| formula | symmetry | method | remark | result |
|---|---|---|---|---|
| Cu2HgBrCl2I | P1 | GFN1-xTB (tight binding) | - | average volume per atom 28.3 Å³/atom |
| germanium ditelluride (GeTe₂) | No. 43 | HSE06 hybrid DFT | - | calculated lowest direct bandgap 1.407 eV |
| In2Al4AsP3Sb2 | C2 | PET-OMat-S+D3(BJ) (machine-learned potential) | without LO-TO splitting | maximum zone-center phonon frequency (no LO-TO splitting) 402 cm-1 |
| HfMo5 | P4/mmm | r²SCAN-L | - | average volume per atom 16.6 Å³/atom |
| B₂HfO₆Sr | No. 167 | DFT (PBEsol) | - | average volume per atom 12.1 Å³/atom |
| Ba₂S₃Sr | No. 71 | r2SCAN meta-GGA | - | average volume per atom 31.3 Å³/atom |
| HfS₂SnTe₂ | No. 156 | r2SCAN meta-GGA | - | electronic DOS in a window of about ±0.2 eV centered on the Fermi energy 0.196 states/eV per atom |
| Cd₃Pt₂Sr | No. 191 | BEEF-vdW | - | calculated E_gap 0.00 eV |